{"compound": "chalcopyrite copper gallium disulfide", "system": "Sb substituting for Cu (Sb_{Cu}), on 1 of 8 sublattice sites", "method": "r2SCAN+rVV10", "remark": "doubtful: it includes the strain energy of another functional's geometry", "substitution energy E_sub [eV]": 3.42}